Computed values

At the Boltzmann equation in r²SCAN level, AuLuO2 in P6_3/mmc shows a share of the lattice thermal conductivity that is tunnelling between modes at 300 K by the Boltzmann equation in r2SCAN of 1.51 %, a ratio of the best direction's lattice thermal conductivity to the worst's at 300 K by the Boltzmann equation in r2SCAN of 1.15, a lattice thermal conductivity in its worst direction at 300 K by the Boltzmann equation in r2SCAN of 9.07 W/(m K), a mean width of the phonons, as a share of their frequency, at 300 K by the Boltzmann equation in r2SCAN of 2.76 % and a mean lattice thermal conductivity in r2SCAN at 300 K of 10.0 W/(m K). According to DFT-r2SCAN, DyFe5B2 in Immm has a shear modulus of 103 GPa and a Young's modulus of 258 GPa.